Formula, Symmetry, Case, Method, E_vac − E_F [eV]
BiKZn, P4/nmm, "(100) surface, 4.7 Å thin film", LDA, 3.1
Al₄Cu, -, "(001) film, parent-cubic {311} orientation, with a thickness of about 12 Å", PBE+D3(BJ), 4.2
AsSiTa, P4/nmm, "(100) surface, 10.4 Å thin film", r2SCAN+rVV10, 4.6
HfSi₂Ti, P2₁/m, "(010) surface, 9.2 Å thin film", r2SCAN, 3.7